crystal	space group	theory	result
HfNi9Si2	P4/mmm	r²SCAN	G 102 GPa; Young's modulus of elasticity 264 GPa; Poisson's ratio ν 0.30; mass density 9.49 g/cm3; inverse volume compressibility 223 GPa; A^U 0.59
SrMg2Pd2Sn2	R-3m	r²SCAN	N(E_F) with SOC 0.42 per eV per atom